{"formula": "(111)-oriented Si slab with one Si-H bond per top atom, to which 2.6 HCl per nm² is then added", "case": "recoil ejection of SiCl3 from the surface, COM kick to SiCl3 along the outward normal, 1 Si-Si bond to slab, group's Si at depth 0.82 Å from topmost atom, A_cell = 1.15 nm², T = 0 K", "xc": "HSE06 on r2SCAN geometries", "remark": "the same calculation in r2SCAN missed its lab check on differences between elements' cohesive energies", "frozen-atom removal energy (to take neutral SiCl3 far away with every atom frozen) [eV]": 2.78}
{"formula": "Si0.5Ge0.5(100)(2×1) with one H at each end of every dimer, after taking up 0.8 × 10¹⁴ HF/cm²", "case": "recoil ejection of H from the surface, outermost H atom with 1 H-Ge bond to the surface, recoil along the outward surface normal, 1.22 nm² cell, 0 K", "xc": "DFT (r2SCAN)", "remark": "not checked against measurements", "frozen-atom removal energy (to take neutral H far away with every atom frozen) [eV]": 3.18}
{"formula": "(0001) face of β-Si3N4 with 6.0 × 10¹⁴ NH2/cm² and 6.0 × 10¹⁴ NH/cm²", "case": "recoil ejection of Si(NH2) from the surface, Si(NH2) recoiling as a unit along the outward normal, bound to the surface by 3 Si–N bonds, its Si initially 2.27 Å below the uppermost atom, 1.50 nm² supercell at 0 K", "xc": "DFT (r2SCAN)", "remark": "not checked against measurements", "frozen-atom removal energy (to take neutral Si(NH2) far away with every atom frozen) [eV]": 12.71}
{"formula": "rearranged form of amorphous SiO2 with F", "case": "recoil ejection of F from the surface, outermost F atom with 1 F-Si bond to the surface, recoil along the outward surface normal, 1.45 nm² cell, 0 K", "xc": "RPBE on r2SCAN geometries", "remark": "not checked against measurements; a learned potential made the glass", "frozen-atom removal energy (to take neutral F far away with every atom frozen) [eV]": 6.75}